r2SCAN+D3(BJ) run on C2GeHf4Si (#187) finished: enthalpy of formation = -0.92 eV per atom
PET-MAD-S 1.6 (machine-learned potential) run on Cu8In (#139) finished: enthalpy of formation = 0.02 eV per atom
HSE run on HfPdIn (P-62m) (remark: doubtful: it includes the strain energy of another functional's geometry) finished: enthalpy of formation = -0.69 eV per atom
DFT-LDA run on Cu4Cd2TiSnSe4Te4 (Amm2) (remark: doubtful: it includes the strain energy of another functional's geometry) finished: enthalpy of formation = -0.28 eV per atom
HSE run on InSSeZr (#160) (remark: doubtful: it includes the strain energy of another functional's geometry) finished: enthalpy of formation = -1.17 eV per atom
r²SCAN run on CoFeGe2Sc (#119) finished: enthalpy of formation = -0.33 eV per atom
AM05 run on Ta3Zn2N (P4132) (remark: doubtful: it includes the strain energy of another functional's geometry) finished: enthalpy of formation = -0.58 eV per atom
r²SCAN run on AlC3Cr2Ti2 (#194) (remark: doubtful: it includes the strain energy of another functional's geometry) finished: enthalpy of formation = -0.58 eV per atom
optB88-vdW run on Nb3Ir5 (Amm2) (remark: doubtful: it includes the strain energy of another functional's geometry) finished: enthalpy of formation = -0.52 eV per atom
r2SCAN+rVV10 run on LaSeSrTe (#160) finished: enthalpy of formation = -2.08 eV per atom
N12 run on C3NP2RhSr3 (#6) finished: enthalpy of formation = -0.20 eV per atom
TM run on GeIr3 (#140) (remark: doubtful: it includes the strain energy of another functional's geometry) finished: enthalpy of formation = -0.15 eV per atom
r2SCAN+SOC run on C6Nb2Ta3V (#12) (remark: doubtful: it includes the strain energy of another functional's geometry) finished: enthalpy of formation = -0.68 eV per atom
GGA-PBEsol run on ordered Mo0.5W0.5Rh2 (#2) finished: enthalpy of formation = -0.27 eV per atom
PET-OMat-S (machine-learned potential) run on GaIn3SeTe3 (#8) finished: enthalpy of formation = -0.35 eV per atom
r2SCAN+rVV10 run on AgCoLa2 (#11) finished: enthalpy of formation = -0.08 eV per atom
r2SCAN+rVV10 run on B3V (#12) finished: enthalpy of formation = -0.56 eV per atom
DFT-LDA run on GaKSe2 (#15) (remark: doubtful: it includes the strain energy of another functional's geometry) finished: enthalpy of formation = -0.89 eV per atom
HSE run on Co4Al13 (Pnnm) finished: enthalpy of formation = -0.30 eV per atom
HSE run on As4Ni3PdSr2 (#115) finished: enthalpy of formation = -0.74 eV per atom
GGA-PBEsol run on CoGe4NiRu2 (#8) finished: enthalpy of formation = -0.26 eV per atom
r²SCAN run on Ge5Se5S (Cm) (remark: doubtful: it includes the strain energy of another functional's geometry) finished: enthalpy of formation = -0.15 eV per atom
OFR2 run on HfO8RuW2 (#35) (remark: doubtful: it includes the strain energy of another functional's geometry) finished: enthalpy of formation = -2.18 eV per atom
r2SCAN+rVV10 run on Cu2LaNi (#160) finished: enthalpy of formation = -0.17 eV per atom
PET-OMat-S (machine-learned potential) run on Hg2MgTe5Zn2 (#119) finished: enthalpy of formation = -0.42 eV per atom
GGA-PBEsol run on Co2ILiO6 (#146) finished: enthalpy of formation = -1.02 eV per atom
PET-OMAD-S (machine-learned potential) run on C4SiTa2Ti (#156) finished: enthalpy of formation = -0.03 eV per atom
SCAN+rVV10 run on I3Y (#148) finished: enthalpy of formation = -1.87 eV per atom [observed: formation enthalpy -618.2 kJ/mol (298 K)]
r²SCAN run on CsSrCaO6I (R3) (remark: doubtful: two programs disagree under PBEsol) finished: enthalpy of formation = -1.92 eV per atom
r2SCAN+SOC run on BiSe5Y6 (#12) (remark: doubtful: it includes the strain energy of another functional's geometry) finished: enthalpy of formation = -1.86 eV per atom
GGA-PBEsol run on AsCuLaMgP (#8) finished: enthalpy of formation = -0.88 eV per atom
HSE run on Co2Cu7Pt3 (#65) (remark: doubtful: it includes the strain energy of another functional's geometry) finished: enthalpy of formation = -0.19 eV per atom